Simulation summary

formula; case; method; remark; binding energy to a neighbouring Nb vacancy (positive if they attract) [eV]
K substituted at the Nb position in non-crystalline NbN; averaged over sites; RPBE on r2SCAN geometries; "not checked against measurements; a learned potential made the glass; some hops differ from the host atom's; only 2 sites gave a value; sites were chosen for an easy hop of the host's atom"; 0.61